compound  space group  system  functional  result
NaLi3Ge2  Pnma  -  r²SCAN  volume per atom 18.1 Å³ per atom
Li₅NBr₂  Immm  -  r²SCAN  static relative permittivity 7.7
BiGaO4  Cmmm  temperature: 300  Boltzmann equation in PET-MAD, on a structure that the potential relaxed and DFT didn't  MLIP-BTE fraction of phonon thermal conductivity arising from intermode tunneling at 300 K 1 %; fractional four-phonon scattering rate Γ4/Γ_tot of heat-carrying phonons at 300 K from the Boltzmann transport equation (BTE) using an ML interatomic potential 5 %; Λ at κ_cum/κL = 0.5 (MLP-based phonon BTE, 300 K) 47.1 nm
LiSrBi₂Br  Pmmn  -  r2SCAN+rVV10  total magnetic moment per atom 0.00 μ_B/atom